{"compound": "In3AlPAs3", "space_group": "No. 160", "method": "HISS", "remark": "without LO-TO splitting", "highest zone-center phonon [cm-1]": 378}
{"compound": "LaYSc2Au4Ga4", "space_group": "C2/m", "method": "PBEsol", "remark": "without LO-TO splitting", "highest zone-center phonon [cm-1]": 243}
{"compound": "Ba2PbF6", "space_group": "No. 71", "method": "r2SCAN", "remark": "without LO-TO splitting", "highest zone-center phonon [cm-1]": 311}
{"compound": "Sc4TiVPd6", "space_group": "C2/m", "method": "PET-OMat-S (machine-learned potential)", "remark": "without LO-TO splitting", "highest zone-center phonon [cm-1]": 237}